DFT results

Task: estimate the HSE06 result for a vanadium substitutional on Al in wurtzite aluminum nitride (charge 0, spin 1, about C3v symmetry, nucleus: Al with 4 N at 1.88 to 1.90 Å, 3.05 Å from the atom with the most spin, mean of 3 alike).
Answer: quadrupole coupling eQVzz/h of ²⁷Al 1.69 MHz, field-gradient asymmetry η 0.73, net spin on the atom (in its Voronoi cell) 0.004 electrons, net s spin on the atom (in its PAW sphere) 0.002 electrons, net p spin on the atom (in its PAW sphere) 0.002 electrons and net d spin on the atom (in its PAW sphere) 0.001 electrons